r2SCAN+U run on CaVO3 (P21/c) finished: largest atomic moment = 0.84 μB, magnetisation = 0.22 T, lead of parallel spins over the best other order = 7 meV per magnetic atom
HSE06 run on thallium tribromide (#66) finished: theoretical least direct gap = 2.49 eV
linear response in r2SCAN run on Pd16S7 (I-43m) finished: electron-phonon coupling λ in r2SCAN = 0.56
HSE06 run on La₈Ga₂Ti₂O₁₉ (#6) finished: theoretical least direct gap = 4.29 eV, theoretical band gap with spin-orbit coupling = 4.05 eV, density = 5.57 g/cm³, energy above competing phases = 53 meV/atom
r²SCAN run on HgBe₂Te₃ (#44) finished: formation energy = -0.35 eV per atom
PBEsol run on KZnGaAl2P4 (P3m1) finished: theoretical band gap = 0.75 eV
r2SCAN, for one domain at 0 K run on barium orthotitanate (#42) finished: size of the longitudinal piezoelectric coefficient d along c = 27.9 pC/N
r²SCAN run on Nb₂Mo₄O₁₇ (#2) finished: formation energy = -2.31 eV per atom
r²SCAN run on Li5Al4 (P-3m1), spin-orbit: if heavy finished: phonon-limited resistivity at 300 K along the best direction in r2SCAN, with any correction for spin-orbit coupling = 9.12 μΩ cm, ratio of the highest to the lowest resistivity by direction in r2SCAN, with any correction for spin-orbit coupling = 1.15, phonon-limited resistivity at 77 K by Ziman's formula = 0.89 μΩ cm, rise of the phonon-limited resistivity with temperature at 300 K in r2SCAN, with any correction for spin-orbit coupling = 0.411 % per K, Drude lifetime of the electrons at 300 K in r2SCAN, with any correction for spin-orbit coupling = 23.4 fs, plasma energy in r2SCAN, with any correction for spin-orbit coupling = 4.58 eV
r²SCAN run on Cs₃K₃Pd₂PtC₆ (#8) finished: net magnetic moment = 0.00 μB per atom
r2SCAN+rVV10 run on InAl2Sb3 (P3m1) finished: volume = 30.9 Å³ per atom
r²SCAN run on Sr₄Be₂ZrSi₃O₁₄ (#8) finished: net magnetic moment = 0.00 μB per atom